Computed values

bond-breaking step MoO₂Br₂* → MoOBr₂* + oxygen adatom on molybdenum (321) with a preadsorbed CO density of 7.2 nm⁻², slab cell with a surface area of 1.11 nm²
functional: rev-vdW-DF2
remark: the layer rearranges into a higher form than its reference, and a lower one may exist
Mo-O distance in the transition state (breaking bond): 2.58 Å
magnitude of the transition state's imaginary frequency (rigid slab): 116 cm-1
net Bader charge on the adsorbate in the transition state: -2.18 e
zero-point correction to the forward barrier: -0.02 eV

bare Rh(111) surface, band of the symmetric N-C stretch of CH3 bonded to N (one mode per cell) at the reacting site after the step SiMe3(NMe2) → SiMe3* + NMe2*, 1.0 nm² per periodic cell
functional: r²SCAN+rVV10
remark: not checked against measurements; the product may have lower forms
infrared intensity (per cell, field normal to the surface): 4.0 km/mol

rutile tin dioxide (No. 136), (N(O)–N(O)) defect complex, charge +2, spin 1, about C1 symmetry, nucleus: Sn with 5 O at 2.01 to 2.08 Å and 1 N at 2.24 Å, 2.93 Å from the atom with the most spin
functional: DD-PBE0 on HSE06 geometries
net spin on the atom (in its Voronoi cell): 0.041 electrons

MgO (Fm-3m), Al on Mg's site next to N on O's site, charge +1, spin 1/2, about C2v symmetry, nucleus: Al with 5 O at 1.95 to 1.99 Å and 1 N at 1.98 Å, part of the defect, 1.98 Å from the atom with the most spin
functional: r²SCAN on HSE06 geometries
quadrupole coupling eQVzz/h of ²⁷Al: -5.64 MHz
net spin on the atom (in its Voronoi cell): -0.007 electrons

surface step SiH₂I₂* → SiH₂I* + I* on the Ni termination of δ-Ni₂Si(100) (cell axes b < a < c) covered beforehand with 5.7 CO per nm², slab cell with a surface area of 1.05 nm²
functional: harmonic transition-state theory on r²SCAN+rVV10//rev-vdW-DF2
remark: the same calculation in rev-vdW-DF2 missed its lab check on clean surfaces' barriers; the layer rearranges into a higher form than its reference, and a lower one may exist; it may split as it lands
log10 of the forward rate constant in s⁻¹ (200 °C): 7.0
log10 of the forward rate constant in s⁻¹ (300 °C): 8.1
log10 of the forward rate constant in s⁻¹ (400 °C): 8.8

diamond-cubic Ge (Fd-3m), Bi on Ge's site next to P on Ge's site, at the measured lattice, charge +1, spin 1/2, about Cs symmetry, nucleus: Ge with 4 Ge at 2.44 to 2.45 Å, 8.35 Å from the atom with the most spin, mean of 2 alike
functional: PBEsol on HSE06 geometries
remark: this charge is never the stable one; the isotropic part lacks core polarization
isotropic ⁷³Ge hyperfine coupling a: -17.1 MHz
axial ⁷³Ge hyperfine coupling b (A∥ = a + 2b): -0.53 MHz

gas-phase dissociative ionization e⁻ + Hf(NHMe)(NMe2)3 → Hf(NMe2)3 + NHMe⁺ (rearranged) + 2 e⁻
functional: B2GP-PLYP-D3(BJ)//ωB97X-D3(BJ)
remark: not checked against measurements
thermochemical threshold energy at 0 K: 10.31 eV

amorphous Ga-Zn oxide (Ga:Zn = 1:5), Ga atom (bonded to 4 O; 3.87 Å from the defect) at interstitial H (charge -1; as H on metal; nearest metals Zn at 1.5 Å, Zn at 2.0 Å, Zn at 2.7 Å, Zn at 2.8 Å and Zn at 3.0 Å)
functional: LAK on r²SCAN geometries
remark: such values missed their lab check; a learned potential made the glass; usually not the lowest form at this charge; the sign means little, as η is near 1
quadrupole coupling C_Q of ⁷¹Ga: 13.5 MHz

4H-SiC (P63mc), B on C's site next to P on C's site, 4H polytype, charge +1, spin 1/2, on the quasi-cubic site of C and the quasi-cubic site of C, about C1 symmetry, nucleus: Si with 4 C at 1.88 to 1.90 Å, 4.76 Å from the atom with the most spin
functional: PBEsol on HSE06 geometries
remark: the isotropic part lacks core polarization
isotropic ²⁹Si hyperfine coupling a: -5.70 MHz
axial ²⁹Si hyperfine coupling b (A∥ = a + 2b): -2.66 MHz

HfN (Fm-3m), Rh on N's site, rich limits set by the pure elements or spontaneous vacancies, ignoring other compounds
functional: RPBE on r²SCAN geometries
remark: not checked against measurements
solution energy (Hf-rich, Rh from bulk Rh): 2.74 eV
solution energy (N-rich, Rh from bulk Rh): 3.51 eV

a shorted capacitor of polar (Pca21) ZrO2 (001) between Ti-ended TiN(111) electrodes, 8 cation planes thick, rock-salt TiN strained to fit the film, abrupt single-domain model, polarization counted from cubic fluorite, with 1 O added for each outermost cation at its top interface, polarized toward the top interface
functional: PBEsol with a finer k-mesh on r²SCAN+rVV10 geometries
remark: not checked against measurements; includes any change in the interface's reconstruction
energy change from the stoichiometric interface (relative to O2 at 0 K, uncorrected): -5.13 eV per O added

fluorinated monoclinic HfO₂(-111) surface with 18.3 F atoms per nm², recoil ejection of F from the surface, 1.31 nm² slab at 0 K, outermost F launched along the outward normal, 1 bond to substrate Hf
functional: r²SCAN molecular dynamics
remark: not checked against measurements; from the kinematics of one elastic head-on hit from behind, so not a sputtering threshold
minimum He ion energy to give the threshold recoil: 13.2 eV
minimum Ne ion energy to give the threshold recoil: 7.60 eV
minimum Ar ion energy to give the threshold recoil: 8.69 eV
minimum Kr ion energy to give the threshold recoil: 12.6 eV
minimum Xe ion energy to give the threshold recoil: 17.2 eV
minimum electron energy to give the threshold recoil: 62.0 keV

bixbyite indium(III) oxide, (Mg(In)–Mo(In)) defect complex, charge +1, spin 1/2, on the In site with 6 O at a mean 2.18 Å and the In site with 6 O at a mean 2.19 Å, about C1 symmetry, nucleus: Mo with 6 O at 1.81 to 2.20 Å, part of the defect and with the most spin
functional: DD-PBE0 on HSE06 geometries
remark: transition-metal guests' couplings missed their lab check; the orbital term is left out, and may be large
isotropic ⁹⁵Mo hyperfine coupling a: 91.8 MHz
axial ⁹⁵Mo hyperfine coupling b (A∥ = a + 2b): 34.8 MHz

amorphous In-Ga-Zn oxide (In:Ga:Zn = 1:2:1), In atom (neighbours O at 2.00, 2.07, 2.16, 2.18 and 2.46 Å; nearest metal Ga at 3.09 Å; 5.09 Å from the defect) at an O vacancy holding one H (charge 0; as H on metal; the missing O was bonded to 2 In and 1 Ga; nearest metals Ga at 2.0 Å, In at 2.1 Å, In at 2.2 Å, In at 3.2 Å and Zn at 3.3 Å)
functional: DFT (r2SCAN)
remark: not checked against measurements; a learned potential made the glass; it may ionize in a larger cell; this method's Ga and In couplings were 30 to 70% too small in two measured radicals; the isotropic part lacks core polarization; this form is never the stable one in HSE06
isotropic ¹¹⁵In hyperfine coupling: 139 MHz
principal ¹¹⁵In hyperfine value (smallest in size): 136 MHz
principal ¹¹⁵In hyperfine value (middle in size): 137 MHz
principal ¹¹⁵In hyperfine value (largest in size): 143 MHz

SiH₄(ads) → SiH₃(ads) + H(ads) on Ru(10-15) at an O precoverage of 8.9 nm⁻², slab cell with a surface area of 1.35 nm²
functional: r²SCAN+rVV10//rev-vdW-DF2
remark: the same calculation in rev-vdW-DF2 missed its lab check on clean surfaces' barriers; the layer rearranges into a higher form than its reference, and a lower one may exist; it may split as it lands; the search may have missed a lower arrangement of the layer; the saddle is mainly another motion than the bond's breaking
activation barrier from the adsorbed reactant: 0.24 eV

A-lanthana, N(O), spin-polarized, total moment 1 μB at charge state 0 and 0 μB at charge state -1
functional: HISS
remark: such values missed their lab check
relaxation energy (charge 0, from the geometry of charge -1): 0.92 eV
Huang Rhys factor (charge 0, from the geometry of charge -1): 29
effective phonon energy (charge 0, along the 0/-1 configuration coordinate): 25 meV
relaxation energy (charge -1, from the geometry of charge 0): 0.93 eV
Huang Rhys factor (charge -1, from the geometry of charge 0): 29
effective phonon energy (charge -1, along the 0/-1 configuration coordinate): 25 meV